Crystal & Space group & Case & Method & Remark & Result \\
\hline
Pt$_2$Si & I4/mmm & freestanding (101) thin film (t = 2.96 nm), atomic layers: 27, termination: Pt on Si (both faces), unrelaxed first interlayer spacing: 0.82 Å, temperature: 300 K, current direction: [010] & r2SCAN & not checked against measurements & ballistic-limit G/W 15.3 G₀/nm; G$_{ballistic}$/A 0.400 ×10¹⁵ S/m²; ballistic conductance per area normalized to the bulk value 0.805; relative conductivity σ/σ$_{bulk}$ (constant-τ approximation, same τ for both) 0.637 \\
Pd2Al3 & P-3m1 & free-standing 2.06 nm thick (0001) film, 20 atomic layers, both faces Al-terminated and cut 1.02 Å above the next Pd layer, 300 K, current along [11-20] & PBEsol + non-self-consistent spin-orbit coupling on rescaled r2SCAN geometries & not checked against measurements & ballistic-limit G/W 13.9 G₀/nm; G$_{ballistic}$/A 0.524 ×10¹⁵ S/m²; ballistic conductance per area normalized to the bulk value 0.943; relative conductivity σ/σ$_{bulk}$ (constant-τ approximation, same τ for both) 0.968 \\
W & Im$\bar{3}$m & freestanding (110) thin film (t = 1.12 nm), slab of 5 atomic layers, ordered H adlayer (7 atoms/nm²) on the top surface, 300 K, transport along [001] & PBEsol on rescaled r2SCAN geometries & not checked against measurements & ballistic-limit G/W 15.6 G₀/nm; G$_{ballistic}$/A 1.08 ×10¹⁵ S/m²; ballistic conductance per area normalized to the bulk value 1.09; relative conductivity σ/σ$_{bulk}$ (constant-τ approximation, same τ for both) 0.785; ballistic conductance normalized to the clean-film value in the same crystallographic direction 0.842 \\
IrSi & Pnma & free-standing 1.88 nm thick (001) film, 24 atomic layers, both faces Si-terminated and cut 0.89 Å above the next Ir layer, 300 K, current along [010] & r2SCAN & not checked against measurements & ballistic-limit G/W 15.2 G₀/nm; G$_{ballistic}$/A 0.624 ×10¹⁵ S/m²; ballistic conductance per area normalized to the bulk value 0.917; relative conductivity σ/σ$_{bulk}$ (constant-τ approximation, same τ for both) 0.754 \\
Mo & Im$\bar{3}$m & freestanding (111) thin film (t = 1.18 nm), slab of 13 atomic layers, ordered H adlayer (5.8 atoms/nm²) on the top surface, 300 K, transport along [1$\bar{2}$1] & RPBE on rescaled r2SCAN geometries & not checked against measurements & Sharvin conductance per unit width with E$_F$ shifted by -0.2 eV 6.93 G₀/nm; Sharvin conductance per unit width with E$_F$ shifted by -0.1 eV 6.60 G₀/nm; Sharvin conductance per unit width with E$_F$ shifted by +0.1 eV 7.23 G₀/nm; Sharvin conductance per unit width with E$_F$ shifted by +0.2 eV 5.69 G₀/nm \\
TaN & Fm$\bar{3}$m & freestanding (111) thin film (t = 2.92 nm), thickness 23 atomic layers, two Ta-terminated surfaces, T = 300 K, I ∥ [10$\bar{1}$] & PBEsol + non-self-consistent spin-orbit coupling on rescaled r2SCAN geometries & not checked against measurements & Sharvin conductance per unit width with E$_F$ shifted by -0.2 eV 32.7 G₀/nm; Sharvin conductance per unit width with E$_F$ shifted by -0.1 eV 32.7 G₀/nm; Sharvin conductance per unit width with E$_F$ shifted by +0.1 eV 33.4 G₀/nm; Sharvin conductance per unit width with E$_F$ shifted by +0.2 eV 35.5 G₀/nm \\
Co & P6$_3$/mmc & freestanding (0001) thin film (t = 1.19 nm), slab of 6 atomic layers, ordered Cl adlayer (9.6 atoms/nm²) on the top surface, 300 K, transport along [1$\bar{1}$00] & r2SCAN on rescaled PBEsol geometries & not checked against measurements; the adsorbed atoms are so close that they probably repel and overlap & Sharvin conductance per unit width with E$_F$ shifted by -0.2 eV 14.5 G₀/nm; Sharvin conductance per unit width with E$_F$ shifted by -0.1 eV 14.5 G₀/nm; Sharvin conductance per unit width with E$_F$ shifted by +0.1 eV 16.0 G₀/nm; Sharvin conductance per unit width with E$_F$ shifted by +0.2 eV 16.2 G₀/nm \\
TiSi$_2$ & Cmcm & freestanding (010) thin film (t = 4.96 nm), atomic layers: 36, termination: Si on Ti (both faces), unrelaxed first interlayer spacing: 1.99 Å, temperature: 300 K, current direction: [001] & PBEsol on rescaled r2SCAN geometries & not checked against measurements & Sharvin conductance per unit width with E$_F$ shifted by -0.2 eV 26.6 G₀/nm; Sharvin conductance per unit width with E$_F$ shifted by -0.1 eV 26.6 G₀/nm; Sharvin conductance per unit width with E$_F$ shifted by +0.1 eV 25.0 G₀/nm; Sharvin conductance per unit width with E$_F$ shifted by +0.2 eV 24.6 G₀/nm \\
WSi2 & I4/mmm & free-standing 1.14 nm thick (110) film, 5 atomic layers, with 5.6 N atoms/nm² adsorbed in an ordered layer on the top face, 300 K, current along [1-1-1] & PBEsol on rescaled r2SCAN geometries & not checked against measurements & ballistic-limit G/W 6.58 G₀/nm; G$_{ballistic}$/A 0.449 ×10¹⁵ S/m²; ballistic conductance per area normalized to the bulk value 2.68; relative conductivity σ/σ$_{bulk}$ (constant-τ approximation, same τ for both) 1.13; ballistic conductance normalized to the clean-film value in the same crystallographic direction 0.999 \\
HfSi$_2$ & Cmcm & freestanding (110) thin film (t = 0.47 nm), atomic layers: 8, termination: Si on both faces, as-cut spacing to next Si layer: 0.38 Å, temperature: 300 K, transport direction: [1$\bar{1}$0] & RPBE on rescaled r2SCAN geometries & not checked against measurements & ballistic-limit G/W 1.76 G₀/nm; G$_{ballistic}$/A 0.285 ×10¹⁵ S/m²; ballistic conductance per area normalized to the bulk value 1.14; relative conductivity σ/σ$_{bulk}$ (constant-τ approximation, same τ for both) 0.909 \\
OsSi & Pm$\bar{3}$m & freestanding (110) thin film (t = 1.87 nm), 9-layer slab at 300 K, current in the [001] direction & r2SCAN & not checked against measurements & Sharvin conductance per unit width with E$_F$ shifted by -0.2 eV 17.0 G₀/nm; Sharvin conductance per unit width with E$_F$ shifted by -0.1 eV 15.6 G₀/nm; Sharvin conductance per unit width with E$_F$ shifted by +0.1 eV 14.0 G₀/nm; Sharvin conductance per unit width with E$_F$ shifted by +0.2 eV 14.1 G₀/nm \\
Ru$_2$Al$_3$ & I4/mmm & freestanding (110) thin film (t = 0.65 nm), 3-layer slab at 300 K, current in the [1$\bar{1}$$\bar{1}$] direction & RPBE on rescaled r2SCAN geometries & not checked against measurements & ballistic-limit G/W 4.60 G₀/nm; G$_{ballistic}$/A 0.539 ×10¹⁵ S/m²; ballistic conductance per area normalized to the bulk value 1.68; relative conductivity σ/σ$_{bulk}$ (constant-τ approximation, same τ for both) 1.54 \\